Calculated properties

Crystal, Space group, System, Theory, Remark, Result
m-hafnium dioxide, -, "W-for-Hf substitution next to H at an interstitial site, net magnetization 2 μB (q = +1), 1 μB (q = 0), metastable geometry for q = +1", r2SCAN meta-GGA, "the spin is unsure; a lower electronic state was found; the carrier changes its orbital on the way; one vibration describes it poorly; the host also self-traps holes; such barriers missed their lab check, and real ones can be far lower", "hole capture barrier Eb (classical, CCD, initial charge state q = 0) 0.00 eV"
4H-silicon carbide, P63mc, "P-for-Si substitution next to a vacancy on the Si sublattice, Si h site and Si k site, spin polarization 3 μB at q=0, 2 μB at q=-1, metastable atomic arrangement at q=0", HSE06 hybrid DFT, "from an extrapolated curve; such barriers missed their lab check, and real ones can be far lower", classical electron capture barrier at charge 0 from the configuration coordinate diagram 1.59 eV